Simulation summary

With r2SCAN+rVV10, we obtain for polar orthorhombic (Pca21) Hf0.5Zr0.5O2 with Se on 3.12% of the anion sites (stress-free, one quasi-random Hf16Zr16O62Se2 cell) a V/N$_{cation}$ of 34.21 Å3 and a mean polar shift of the anions from ideal fluorite positions of 0.344 Å.
With r2SCAN+rVV10, we obtain for polar orthorhombic (Pca21) HfO2 with Ba on 3.12% of the cation sites and compensating vacancies on 1.56% of the O sites ((111) film at -1% biaxial strain, one quasi-random Hf31BaO63 cell, uniform polarization reversal with oxygen crossing the cation planes, through Pbcm) a V$_{TS}$ per cation of 32.62 Å3 and a computed bandgap energy (at the transition state) of 4.14 eV.
With r2SCAN+rVV10, we obtain for wz-AlN:Ca,V with 8.33% Ca and 4.17% V as percentages of all cation sites (zero external stress, random alloy modelled by one Al$_{42}$Ca$_4$V$_2$N$_{48}$ SQS) a V/N$_{cation}$ of 21.77 Å3, a c/a of 1.587 and a u$_{avg}$ (wurtzite internal parameter) of 0.3840.
Calculations on t-phase Hf$_{0.5}$Zr$_{0.5}$O$_2$ (P42/nmc) with 6.25% Gd (cation-site basis) and 1.56% compensating O vacancies (O-site basis) (epitaxial constraint: polar phase (111), biaxial strain +1%, orientation of lowest energy for this phase, 1 SQS, Hf$_{15}$Zr$_{15}$Gd$_2$O$_{63}$) with r2SCAN+rVV10 (remark: the tetragonal cell is distorted, and is tetragonal only on average) yield a V/N$_{cation}$ of 34.00 Å3 and a mean biaxial stress (tension positive) of 1.6 GPa.
With r2SCAN+rVV10, we obtain for t-phase ZrO$_2$ (P42/nmc) with 12.5% Gd (cation-site basis) and 3.12% compensating O vacancies (O-site basis) (zero external stress, random alloy modelled by one Zr$_{28}$Gd$_4$O$_{62}$ SQS) a V/N$_{cation}$ of 34.12 Å3.
Calculations on wurtzite GaN with Ca on 8.33% of the cation sites and Si on 8.33% of the cation sites (stress-free, one quasi-random Ga40Ca4Si4N48 cell) with r2SCAN+rVV10 yield a V/N$_{cation}$ of 23.12 Å3, a c/a of 1.628 and a u$_{avg}$ (wurtzite internal parameter) of 0.3769.
With r2SCAN+rVV10, we obtain for wurtzite AlN with B on 25% of the cation sites (stress-free, one quasi-random Al36B12N48 cell, uniform polarization reversal through the layered hexagonal structure) a V$_{TS}$ per cation of 18.53 Å3, an axial ratio c/a of the saddle-point configuration of 1.499 and a computed bandgap energy (at the transition state) of 3.62 eV.
With r2SCAN+rVV10, we obtain for erbium-doped HfO$_2$ in the polar Pca2_1 phase, Er on 6.25% of cation sites with compensating V_O on 1.56% of O sites ((001) layer biaxially strained by +2%, one Hf$_{30}$Er$_2$O$_{63}$ quasirandom cell, no configurational averaging) a V/N$_{cation}$ of 34.40 Å3, a mean polar shift of the anions from ideal fluorite positions of 0.254 Å and a mean biaxial stress (tension positive) of 8.4 GPa.
With r2SCAN+rVV10, we obtain for wz-AlN:Zn,Hf with 4.17% Zn and 4.17% Hf as percentages of all cation sites (zero external stress, random alloy modelled by one Al$_{44}$Zn$_2$Hf$_2$N$_{48}$ SQS) a V/N$_{cation}$ of 21.20 Å3, a c/a of 1.596 and a u$_{avg}$ (wurtzite internal parameter) of 0.3826.
With r2SCAN+rVV10, we obtain for magnesium-doped Hf$_{0.5}$Zr$_{0.5}$O$_2$ in the polar Pca2_1 phase, Mg on 3.12% of cation sites with compensating V_O on 1.56% of O sites ((001) layer biaxially strained by +2%, one Zr$_{16}$Hf$_{15}$MgO$_{63}$ quasirandom cell, no configurational averaging) a V/N$_{cation}$ of 34.47 Å3, a mean polar shift of the anions from ideal fluorite positions of 0.248 Å and a mean biaxial stress (tension positive) of 8.0 GPa.
Calculations on boron-doped wurtzite Al$_{0.75}$Sc$_{0.25}$N (8.33% of cation sites) (ε = +1% (biaxial), (0001) film, Al$_{32}$Sc$_{12}$B$_4$N$_{48}$ SQS supercell, collective wurtzite-to-wurtzite inversion via the layered-hexagonal geometry) with r2SCAN+rVV10 yield a V$_{TS}$ per cation of 20.44 Å3, an axial ratio c/a of the saddle-point configuration of 1.390 and a computed bandgap energy (at the transition state) of 2.08 eV.
Calculations on carbon-doped ZrO$_2$ in the polar Pca2_1 phase, C on 3.12% of cation sites (0 GPa, one Zr$_{31}$CO$_{64}$ quasirandom supercell, spatially uniform +P to −P switching, tetragonal pathway) with r2SCAN+rVV10 yield a V$_{TS}$ per cation of 34.12 Å3 and a computed bandgap energy (at the transition state) of 3.74 eV.
Calculations on wz-GaN:Mg,Zr with 25% Mg and 25% Zr as percentages of all cation sites (zero external stress, single Ga$_{24}$Mg$_{12}$Zr$_{12}$N$_{48}$ SQS cell, concerted ferroelectric switching via layered hexagonal geometry) with r2SCAN+rVV10 yield a V$_{TS}$ per cation of 24.22 Å3, an axial ratio c/a of the saddle-point configuration of 1.301 and a computed bandgap energy (at the transition state) of 1.62 eV.
Calculations on layered hexagonal Al$_{0.83}$Sc$_{0.17}$N alloyed with Lu (8.33% of the cation sublattice), flat layers imposed (zero external stress, random alloy modelled by one Al$_{36}$Sc$_8$Lu$_4$N$_{48}$ SQS) with r2SCAN+rVV10 yield a V/N$_{cation}$ of 21.57 Å3 and a c/a of 1.259.
Calculations on ytterbium-doped Hf$_{0.5}$Zr$_{0.5}$O$_2$ in the polar Pca2_1 phase, Yb on 12.5% of cation sites with compensating V_O on 3.12% of O sites (zero external stress, random alloy modelled by one Hf$_{14}$Zr$_{14}$Yb$_4$O$_{62}$ SQS) with r2SCAN+rVV10 yield a V/N$_{cation}$ of 34.01 Å3 and a mean polar shift of the anions from ideal fluorite positions of 0.234 Å.
Calculations on polar orthorhombic (Pca21) Hf0.5Zr0.5O2 with Gd on 12.5% of the cation sites, Ce on 6.25% of the cation sites and compensating vacancies on 3.12% of the O sites (stress-free, one quasi-random Hf13Zr13Gd4Ce2O62 cell) with r2SCAN+rVV10 (remark: the polar phase is strongly distorted; a more distorted form of the stress-free polar phase is lower) yield a V/N$_{cation}$ of 34.71 Å3 and a mean polar shift of the anions from ideal fluorite positions of 0.167 Å.
Calculations on yttrium-doped wurtzite Al$_{0.67}$Sc$_{0.33}$N (8.33% of cation sites) (ε = -1% (biaxial), (0001) film, Al$_{28}$Sc$_{16}$Y$_4$N$_{48}$ SQS supercell, collective wurtzite-to-wurtzite inversion via the layered-hexagonal geometry) with r2SCAN+rVV10 yield a V$_{TS}$ per cation of 21.70 Å3, an axial ratio c/a of the saddle-point configuration of 1.403 and a computed bandgap energy (at the transition state) of 1.49 eV.
With r2SCAN+rVV10, we obtain for Sc/Ta co-substituted Pca2₁ HfO$_2$ (Sc on 12.5% of cation sites, Ta on 12.5% of cation sites) (fully relaxed at zero stress, one Hf$_{24}$Sc$_4$Ta$_4$O$_{64}$ special quasirandom structure, uniform switching path that exchanges the polar and spacer layers) a V$_{TS}$ per cation of 34.60 Å3 and a computed bandgap energy (at the transition state) of 4.47 eV.
Calculations on polar orthorhombic (Pca21) Hf0.5Zr0.5O2 with Ge on 9.38% of the cation sites (stress-free, one quasi-random Zr15Hf14Ge3O64 cell, uniform polarization reversal with the polar and spacer layers swapping roles) with r2SCAN+rVV10 (remark: the band's highest image may be no saddle; another path to the same state is lower) yield a V$_{TS}$ per cation of 35.18 Å3 and a computed bandgap energy (at the transition state) of 4.65 eV.
Calculations on Al/Ta co-substituted Pca2₁ Hf$_{0.5}$Zr$_{0.5}$O$_2$ (Al on 3.12% of cation sites, Ta on 3.12% of cation sites) (cell relaxed to zero stress, single Hf$_{15}$Zr$_{15}$AlTaO$_{64}$ SQS, all units switched together through Pbcm, oxygen penetrating the cation planes) with r2SCAN+rVV10 yield a V$_{TS}$ per cation of 32.40 Å3 and a computed bandgap energy (at the transition state) of 4.17 eV.
With r2SCAN+rVV10, we obtain for wurtzite AlN with Zn on 4.17% of the cation sites and Ti on 4.17% of the cation sites (stress-free, one quasi-random Al44Zn2Ti2N48 cell, lowest unconstrained path found for polarization reversal in 48 formula units) a V$_{TS}$ per cation of 21.39 Å3, an axial ratio c/a of the saddle-point configuration of 1.611 and a computed bandgap energy (at the transition state) of 2.92 eV.
Calculations on non-polar orthorhombic (Pbcn) HfO2 (clamped to the polar phase's (101) plane at +1% biaxial strain, in its own lowest orientation) with r2SCAN+rVV10 yield a V/N$_{cation}$ of 35.83 Å3 and a mean biaxial stress (tension positive) of 3.4 GPa.
With r2SCAN+rVV10, we obtain for polar orthorhombic (Pca21) HfO$_2$ with 25% Zr on the cation sites, the dopants filling adjacent cation planes in turn, normal to the b axis (Hf$_{24}$Zr$_8$O$_{64}$ cell at zero stress, coherent polarization reversal in which polar layers become spacers and vice versa) (remark: another path to the same state is lower) a V$_{TS}$ per cation of 35.46 Å3 and a computed bandgap energy (at the transition state) of 5.33 eV.
Calculations on layered hexagonal AlN alloyed with Lu (16.7% of the cation sublattice), flat layers imposed (zero external stress, random alloy modelled by one Al$_{40}$Lu$_8$N$_{48}$ SQS) with r2SCAN+rVV10 yield a V/N$_{cation}$ of 21.36 Å3 and a c/a of 1.273.